First-principles data

1. monoclinic In3ScTl4S8 in Cc: r²SCAN theoretical least direct gap 2.26 eV
2. orthorhombic TaHfMg3La3O12 in Fddd: HSE theoretical least direct gap 5.90 eV
3. hexagonal Ga5O6N in P63mc: HSE theoretical least direct gap 3.85 eV
4. monoclinic BiBa3O5 in C2/m: r²SCAN+rVV10 theoretical least direct gap 1.06 eV
5. orthorhombic Y2OSe2 in Pnma: r²SCAN theoretical least direct gap 2.19 eV
6. trigonal AgPH2 in P3121: HSE theoretical least direct gap 3.71 eV
7. monoclinic Mg5Cs2B4N8 in C2/c: HSE theoretical least direct gap 3.91 eV
8. monoclinic In2Ba3N4 in C2/c: HSE theoretical least direct gap 2.04 eV